Simulation summary

Ca2LaYSe4 (space group P2/m, No. 10); r²SCAN+rVV10; D(EF): 0.40 per eV per atom
Ca2RuInN (space group P4/mmm); HSE06; theoretical band-gap energy (incl. SOC): 0.00 eV
MgHgSe2 (space group Pna2_1, No. 33); HSE06; theoretical band-gap energy: 1.75 eV
Li2SeO4·H2O (space group P21); r2SCAN; electron mass parallel to the b-axis: 0.68 m_e; electron m* at 21° relative to the a axis: 0.72 m_e; electron effective mass along [101]: 0.80 m_e